Calculated properties

amorphous In-Ga-Zn oxide (In:Ga:Zn = 10:1:1), In atom (bonded to 6 O; 3.68 Å from the defect) at interstitial H (charge -1; as H on metal; nearest metals In at 1.7 Å, In at 2.0 Å, In at 3.1 Å, In at 3.5 Å and Ga at 3.7 Å) | HSE06 on r2SCAN geometries (remark: such values missed their lab check, which had only other elements; a learned potential made the glass; usually not the lowest form at this charge) | ¹¹⁵In quadrupolar coupling constant C_Q 182 MHz
bilayer of PtSSe (S-Pt-Se from the bottom) on PtSSe (Se-Pt-S from the bottom) in AcB AcB stacking, atomic planes listed from the bottom, A/B/C for anions and a/b/c for cations | LDA (remark: not checked against measurements) | energy relative to AcB CbA stacking -153.38 meV per unit cell | perpendicular distance between facing atomic planes of neighbouring layers 2.113 Å | in-plane rigid-layer mode frequency 39.6 1/cm | wavenumber of the rigid-layer breathing mode 43.1 1/cm
BiSbTe3 (space group P2/m), interstitial P, an ordered alloy, in the growth that favours it most, with chemical potentials relative to the elements of 0 eV for P | r2SCAN+rVV10 with HSE06 band edges (remark: an unsure finite-size correction; a lower state may be missing; not checked against measurements) | formation energy at the VBM for charge state +3 1.22 eV | formation energy at the VBM for charge state +2 1.66 eV | formation energy at the VBM for charge state +1 1.89 eV | formation energy at the VBM for charge state 0 2.06 eV | formation energy at the VBM for charge state -1 2.25 eV | formation energy at the VBM for charge state -3 3.98 eV
Ge(100)-2×1 with the dangling bond of every dimer atom saturated by one H, etch step (*Ge)Ge(OH)3 + HF(g) → *GeH + GeF(OH)3(g) (HF breaking the last Ge-Ge back bond; once the site has reacted with 2 H2O), in-plane cell area of 1.28 nm² | HSE06-D3(BJ)//r2SCAN+rVV10 with a ωB97M-V cluster correction (remark: not checked against measurements; may include the relief of strain in an etched pit) | overall reaction energy (isolated reactants to isolated products) -0.01 eV | adsorbed product complex energy with respect to the isolated reactants -0.47 eV | E$_{des}$ of the gaseous product 0.47 eV